Computed values

Q: What does HSE give for Pd2Sn2Te5Se3 in #1 (remark: doubtful: it includes the strain energy of another functional's geometry)?
A: The ΔH_f is -0.18 eV atom⁻¹.

Q: What does GGA-PBEsol give for La6CSb2 in #225?
A: The ΔH_f is -0.60 eV atom⁻¹.

Task: estimate the r²SCAN result for Ca2YAu3 in #65.
Answer: ΔH_f -0.87 eV atom⁻¹

Q: What does r2SCAN+D3(BJ) give for a sheet of HfSe5 in Cmcm (1 layer)?
A: The ΔH_f is -0.69 eV atom⁻¹.

Task: estimate the PET-MAD-S 1.6 (machine-learned potential) result for Sc5CuSe8 in #216.
Answer: ΔH_f -1.73 eV atom⁻¹

Q: What does GGA-PBEsol give for NaMg2AlS4 in #121?
A: The ΔH_f is -1.31 eV atom⁻¹.

Task: estimate the r²SCAN result for ordered GaP0.5As0.5 in #26.
Answer: ΔH_f -0.47 eV atom⁻¹

Task: estimate the GGA-PBEsol result for PbO2 in #58.
Answer: ΔH_f -0.88 eV atom⁻¹
In the lab, PbO2 (rutile, P42/mnm) shows a formation enthalpy of -277 kJ/mol, or -0.957 eV/atom (298 K).

Q: What does r2SCAN+D4 give for InAl2As3 in Cc?
A: The ΔH_f is -0.53 eV atom⁻¹.

Q: What does HSE give for BaTiNiAs2 in I-4m2 (remark: doubtful: it includes the strain energy of another functional's geometry)?
A: The ΔH_f is -1.04 eV atom⁻¹.

Task: estimate the GGA-PBEsol result for Ca4CdAg3 in #229.
Answer: ΔH_f -0.29 eV atom⁻¹

Q: What does rSCAN give for BaSrAl4O8 in #44 (remark: doubtful: it includes the strain energy of another functional's geometry)?
A: The ΔH_f is -3.33 eV atom⁻¹.

Task: estimate the HSE result for TiV5 in #12 (remark: doubtful: it includes the strain energy of another functional's geometry).
Answer: ΔH_f 0.05 eV atom⁻¹

Task: estimate the HSE result for InGa2NAs2 in #44.
Answer: ΔH_f -0.14 eV atom⁻¹

Q: What does MACE-MPA-0 (machine-learned potential) give for FeCo4Pt in #191?
A: The ΔH_f is 0.00 eV atom⁻¹.

Q: What does PET-OMat-S (machine-learned potential) give for RhCo4Al5 in #123?
A: The ΔH_f is -0.69 eV atom⁻¹.

Q: What does r²SCAN give for Pb3Mg2Se2Te3 in #71?
A: The ΔH_f is -0.77 eV atom⁻¹.

Task: estimate the r²SCAN result for Al5AsTeSe3 in #44.
Answer: ΔH_f -0.39 eV atom⁻¹

Task: estimate the r²SCAN result for Zr12PdIn3 in #123.
Answer: ΔH_f -0.28 eV atom⁻¹

Q: What does GGA-PBEsol give for Cd6SSe5 in P31m?
A: The ΔH_f is -0.57 eV atom⁻¹.

Task: estimate the MS-B86bl result for HfZrPtSe6 in #8 (remark: doubtful: it includes the strain energy of another functional's geometry).
Answer: ΔH_f -0.96 eV atom⁻¹

Task: estimate the r²SCAN result for SrMn2F6 in P-31m.
Answer: ΔH_f -3.32 eV atom⁻¹

Task: estimate the GGA-PBEsol result for Sr3Mg2 in #123.
Answer: ΔH_f -0.05 eV atom⁻¹

Task: estimate the GGA-PBEsol result for Y3Pd2 in #127.
Answer: ΔH_f -0.71 eV atom⁻¹

Q: What does GGA-PBEsol give for TiSnGe2O8 in #71?
A: The ΔH_f is -2.05 eV atom⁻¹.

Q: What does PET-OMat-S (machine-learned potential) give for HfNbNiGe2 in #12?
A: The ΔH_f is -0.57 eV atom⁻¹.

Task: estimate the DFT-LDA result for KAg2PSe4 in #121 (remark: doubtful: it includes the strain energy of another functional's geometry).
Answer: ΔH_f -0.30 eV atom⁻¹

Q: What does HSE give for MgPbS2 in R-3m?
A: The ΔH_f is -1.01 eV atom⁻¹.

Q: What does r2SCAN+SOC give for LaSc2Ga2 in #139?
A: The ΔH_f is -0.59 eV atom⁻¹.

Q: What does GGA-PBEsol give for Ta3Ir2PdGaAlIn in #6?
A: The ΔH_f is -0.45 eV atom⁻¹.

Q: What does r²SCAN give for Ti12FeCo3 in C2/m?
A: The ΔH_f is -0.12 eV atom⁻¹.

Task: estimate the SevenNet-0 (machine-learned potential) result for Pd2Cu2InSn in #107.
Answer: ΔH_f -0.31 eV atom⁻¹